Simulation summary

## indium scandium oxide (InScO₃) (space group #161), at the lattice parameters of YScO₃
HSE06 results
calculated minimum direct band gap: 4.053 eV

## strontium palladium hydride (Sr₂PdH₄) (space group #139)
HSE06 results
bulk modulus K: 38 GPa